Computed values

## initially clean α-Al₂O₃(0001) after substitution of O by 2 Cl (2.9 nm⁻²), recoil ejection of AlCl from the surface, kick along the outward normal to the group fragment of 1 Al and 1 Cl as a whole with ligands that it shared with its neighbours, which has 3 Al-O and 1 Cl-Al bonds to the surface and whose Al lies 2.31 Å below the highest atom, 1.37 nm² cell at 0 K
r²SCAN molecular dynamics results
remark: not checked against measurements; it's so stretched that it may come apart
outward kinetic energy left to the fragment of 1 Al and 1 Cl once it has escaped (estimated after a recoil of 22.56 eV): 4.34 eV